{"compound": "free film of body-centred tetragonal (P42/mnm) ZnO", "system": "bare, from bulk and surface energies alone", "method": "PBEsol on r²SCAN+rVV10 geometries", "remark": "the same calculation in r2SCAN+rVV10 missed its lab check; rough under about 2 nm", "thickness below which it is more stable than the wurtzite (P63mc) phase (at that phase's density) [nm]": 1.5}